Computed values

compound; space group; system; method; remark; result; expt.
NaHS; No. 160; (11-20) face, 15.5 Å slab; r²SCAN; -; specific surface energy 0.30 J/m^2; -
MgScSe2; No. 160; phosphorus-on-selenium substitution (PSe) (site 1 of 2), 1 of 14 replaced; BEEF-vdW; -; density of states N(E) averaged over approximately E_F ± 0.4 eV 0.523 states/eV per atom; -
Ge2S3Se; No. 8; arsenic-on-selenium substitution (AsSe), 1 of 6 replaced; MACE-MPA-0 (machine-learned potential); doubtful: it includes the strain energy of another functional's geometry; substitution energy E_sub 0.95 eV; -
Ca2Mn2VO8; C2; -; r2SCAN+rVV10; doubtful: it includes the strain energy of another functional's geometry; formation energy -2.73 eV atom⁻¹; -
Zr2WMoS8; No. 25; selenium-on-sulfur substitution (SeS) (next to 2 Mo and 1 Zr), 1 of 16 replaced; PET-MAD-S 1.6 (machine-learned potential); doubtful: it includes the strain energy of another functional's geometry; substitution energy E_sub 0.27 eV; -
RbAuC2; No. 123; (110) face, 9.5 Å slab; HSE; -; ionization energy 5.29 eV; -
CaMg4Ir; No. 51; neutral antisite iridium on the magnesium sublattice (IrMg) (site 1 of 3), 24-atom supercell, referenced to the pure elements; PET-OMat-S (machine-learned potential); -; E_f 0.47 eV; -
chalcopyrite ZnSiP2; No. 122; lead-on-silicon substitution (PbSi), 25% Pb doping; LAK; -; "calculated max. energy gap near E_F 1.099 eV; calculated HOMO-LUMO gap 1.099 eV"; undoped ZnSiP2 (I-42d): band gap = 2.14 eV (124 K, pseudodirect or indirect, weak, E perpendicular to c, possibly defect-related, absorption)
Cd3S2Te; Imm2; (010) surface, 6.4 Å film; r²SCAN; -; electron affinity (EA) 3.86 eV; -
RbCl2F; Cm; O substituting for F, 1 in 9; vdW-DF-C09; doubtful: it includes the strain energy of another functional's geometry; substitution energy E_sub 2.65 eV; -
InGa5Sb6; P3m1; neutral Sb vacancy (site 1 of 6), 36-atom cell, from the pure elements; HSE; doubtful: it includes the strain energy of another functional's geometry; E_f 3.61 eV; -
Sc3AsTe3; No. 11; (010) face, 3.9 Å slab; HSE; doubtful: this k-mesh is coarse for a metal; ionization energy 5.66 eV; -
NiAs-type AlP; -; -; r2SCAN+D3(BJ)-ATM; -; density of states N(E) averaged over approximately E_F ± 0.4 eV 0.146 states/eV per atom; -
CaRuCuSi2; -; thin film exposing the (100) face, approximately 8 Å thick, with Sr on the outermost Ca sites; DFT-LDA; -; density of states N(E) averaged over approximately E_F ± 0.2 eV 0.609 states/eV per atom; -
LaNpAu4Ge4; No. 65; -; GGA-PBEsol; -; average volume per atom 19.6 A^3/atom; -
Hf3Zr2V3N8; No. 160; -; optB88-vdW; doubtful: it includes the strain energy of another functional's geometry; formation energy -1.62 eV atom⁻¹; -
LaRh4Sn6; No. 121; (001) face, 14.4 Å slab; mBEEF; -; work function φ 4.85 eV; -
RhTaO4; P2/c; (001) surface, 7.7 Å film; HSE12s; -; calculated E_g 2.11 eV; -
Na3LiO4; No. 38; -; MACE-MPA-0 (machine-learned potential); -; energy of mixing ΔE_mix (reference states: LiO and NaO, both in space group P42/mnm) 23.82 meV per atom; -
YScCu; P31m; neutral Y vacancy, 27-atom cell, from the pure elements; r²SCAN; -; E_f 2.86 eV; -
AgLiCdSiS4; I-4; -; GGA-PBEsol; -; average volume per atom 20.9 A^3/atom; -
Zr4Ag3Pd5Sn4; No. 215; -; mBEEF; -; calculated E_g 0.00 eV; -
AlAsSe3; No. 12; iodine-on-selenium substitution (ISe) (next to 2 Al and 1 As), 1 of 18 replaced; PET-OMAD-S+D3(BJ) (machine-learned potential); doubtful: it relaxed to a cell whose proportions differ from the given one's by over 8%; substitution energy E_sub -0.17 eV; -
CoGa2; No. 63; (001) face, 22.4 Å slab; r2SCAN+rVV10; -; work function φ 4.36 eV; -